Simulation summary

Within HSE06-D3(BJ)//r2SCAN+rVV10, the reaction C5H7O2* + H2O → Hacac + OH* at a full inhibitor layer of acetylacetone (enol) (bound by Hacac + OH* → C5H7O2* + H2O; 2.8 per nm²) on Cu2O(100) with 5.6×10¹⁴ cm⁻² bridging OH (copper native oxide model) (in-plane cell area 1.43 nm²) (remark: r2SCAN+rVV10 missed its lab check on layers' densities and losses) is found to have an E(adsorbed products) − E(separated reactants) of -0.34 eV, a reaction energy from the separated reactants to the separated products of 0.42 eV and an energy required to desorb the gaseous product of 0.75 eV.
Within rev-vdW-DF2//r2SCAN+rVV10, the reaction Si(nPr)(OMe)3 → C6H15O3Si* + H* (by C-H scission; Si(nPr)(OMe)3 = trimethoxy(propyl)silane) on clean Pt(111) surface (in-plane cell area 1.07 nm²) (remark: not checked against measurements; its electronic state is in doubt) is found to have an E(adsorbed products) − E(separated reactants), with the surface annealed of -1.10 eV.